DFT results

one tantalum atom on an unsupported 1T-phase ZrS2 monolayer with one sulfur vacancy on the upper side; r2SCAN+rVV10 (remark: not checked against measurements; may not be converged; a trap on the path costs more to leave); Ea for penetration of the sheet from above, from the landing site: 1.45 eV; crossing barrier from the lower face to the upper face, with the landed adatom as initial state: 2.31 eV
Re single atom on defective free-standing 1H-TaS2 monolayer with one missing Ta atom; rev-vdW-DF2 (remark: not checked against measurements; the top is a crossing of two electronic states; a trap on the path costs more to leave; leaving the opening costs more); ΔE‡ for passage through the sheet, relative to the landing site: 0.02 eV
single Ru adatom on free-standing pristine monolayer h-BN under 6% biaxial tensile strain; rev-vdW-DF2 on r2SCAN+rVV10 geometries (remark: not checked against measurements); ΔE‡ for passage through the sheet, relative to the landing site: 3.19 eV
GaSe monolayer, free-standing, with one top-side Se point vacancy and one Ni atom; HSE06+rVV10 on r2SCAN+rVV10 geometries (remark: not checked against measurements; a trap on the path costs more to leave; from below, a trap on the path costs more to leave); Ea for penetration of the sheet from above, from the landing site: 1.36 eV; crossing barrier from the lower face to the upper face, with the landed adatom as initial state: 0.27 eV
isolated molybdenum atom on a free-standing hexagonal BN monolayer with a divacancy; RPBE on r2SCAN+rVV10 geometries (remark: not checked against measurements; assumes that the spin changes freely; leaving the opening costs more); ΔE‡ for passage through the sheet, relative to the landing site: 1.45 eV
one V atom on free-standing pristine monolayer 1T-HfSe2; HSE06+rVV10 on r2SCAN+rVV10 geometries (remark: not checked against measurements); ΔE‡ for passage through the sheet, relative to the landing site: 2.38 eV
single Ti adatom on free-standing graphene containing a reconstructed V2(555-777) divacancy; HSE06+rVV10 on r2SCAN+rVV10 geometries (remark: not checked against measurements; assumes that the spin changes freely); ΔE‡ for passage through the sheet, relative to the landing site: 4.18 eV
one Y atom on free-standing monolayer 1H-MoS2 with O substituting both S atoms of one column; rev-vdW-DF2 on r2SCAN+rVV10 geometries (remark: not checked against measurements); ΔE‡ for passage through the sheet, relative to the landing site: 4.17 eV
one Cr atom on free-standing pristine monolayer 1T-PtS2; r2SCAN+rVV10 (remark: not checked against measurements; a trap on the path costs more to leave; assumes that the spin changes freely); ΔE‡ for passage through the sheet, relative to the landing site: 1.58 eV
lone cobalt atom on a free-standing one-layer 1H-WSe2 membrane with one vacant Se column (two Se atoms missing); RPBE on r2SCAN+rVV10 geometries (remark: not checked against measurements); ΔE‡ for passage through the sheet, relative to the landing site: 1.68 eV
one Cr atom on free-standing monolayer 1H-MoS2 with three empty S columns about one ring; r2SCAN+rVV10 (remark: not checked against measurements; assumes that the spin changes freely; leaving the opening costs more); ΔE‡ for passage through the sheet, relative to the landing site: 1.40 eV
isolated Pb atom on defective free-standing ML 1H-NbS2 (one V_S, upper S sublayer); rev-vdW-DF2 (remark: not checked against measurements); Ea for penetration of the sheet from above, from the landing site: 5.18 eV; crossing barrier from the lower face to the upper face, with the landed adatom as initial state: 5.18 eV
one Zn atom on free-standing monolayer 1T-HfS2 with one S vacancy in the upper face; RPBE on r2SCAN+rVV10 geometries (remark: not checked against measurements); Ea for penetration of the sheet from above, from the landing site: 2.27 eV; crossing barrier from the lower face to the upper face, with the landed adatom as initial state: 1.71 eV
single Fe atom on free-standing graphene with a six-atom vacancy (one ring removed) whose 6 edge atoms are each terminated by one H; rev-vdW-DF2 on r2SCAN+rVV10 geometries (remark: not checked against measurements; a lower path may be missing); ΔE‡ for passage through the sheet, relative to the landing site: 1.15 eV
one Mg atom on free-standing monolayer GaSe with one Se vacancy in the upper face; HSE06+rVV10 on r2SCAN+rVV10 geometries (remark: not checked against measurements; a trap on the path costs more to leave; from below, a trap on the path costs more to leave; leaving the opening costs more); Ea for penetration of the sheet from above, from the landing site: 0.72 eV; crossing barrier from the lower face to the upper face, with the landed adatom as initial state: 0.47 eV
single Pd adatom on free-standing pristine monolayer h-BN under 6% biaxial tensile strain; rev-vdW-DF2 on r2SCAN+rVV10 geometries (remark: not checked against measurements); ΔE‡ for passage through the sheet, relative to the landing site: 4.28 eV
one Ca atom on free-standing monolayer 1H-MoSe2 with one Se vacancy in the upper face; rev-vdW-DF2 on r2SCAN+rVV10 geometries (remark: not checked against measurements; assumes that the spin changes freely); Ea for penetration of the sheet from above, from the landing site: 5.41 eV; crossing barrier from the lower face to the upper face, with the landed adatom as initial state: 3.83 eV
GaSe monolayer, free-standing, with one top-side Se point vacancy and one Mo atom; RPBE on r2SCAN+rVV10 geometries (remark: not checked against measurements; the top is a crossing of two electronic states; a trap on the path costs more to leave; from below, a trap on the path costs more to leave; leaving the opening costs more); Ea for penetration of the sheet from above, from the landing site: 1.57 eV; crossing barrier from the lower face to the upper face, with the landed adatom as initial state: 0.07 eV
single Ni atom on unsupported 1H-phase TaS2 monolayer with one substitutional O at an upper-face S site; r2SCAN+rVV10 on rev-vdW-DF2 geometries (remark: not checked against measurements; noisy, as this method makes the sheet falsely magnetic); Ea for penetration of the sheet from above, from the landing site: 2.17 eV; crossing barrier from the lower face to the upper face, with the landed adatom as initial state: 2.66 eV
one Al atom on free-standing monolayer 1H-MoSe2 with two neighbouring empty Se columns; r2SCAN+rVV10 (remark: not checked against measurements; a trap on the path costs more to leave; leaving the opening costs more); ΔE‡ for passage through the sheet, relative to the landing site: 0.00 eV
one Fe atom on free-standing monolayer 1H-MoS2 with O in place of both S atoms of one column; RPBE on r2SCAN+rVV10 geometries (remark: not checked against measurements); ΔE‡ for passage through the sheet, relative to the landing site: 3.16 eV
one Sr atom on free-standing graphene with a six-atom hole (one ring) whose 6 rim atoms each carry one H; RPBE on r2SCAN+rVV10 geometries (remark: not checked against measurements; assumes that the spin changes freely); ΔE‡ for passage through the sheet, relative to the landing site: 1.62 eV
free-standing h-BN monolayer with one B vacancy and one Au adatom, at 4% biaxial tensile strain; RPBE on r2SCAN+rVV10 geometries (remark: not checked against measurements; assumes that the spin changes freely; leaving the opening costs more); ΔE‡ for passage through the sheet, relative to the landing site: 0.63 eV
one Ni atom on free-standing monolayer 1H-MoS2 with O in place of one S of the upper face; RPBE on r2SCAN+rVV10 geometries (remark: not checked against measurements); Ea for penetration of the sheet from above, from the landing site: 3.98 eV; crossing barrier from the lower face to the upper face, with the landed adatom as initial state: 4.50 eV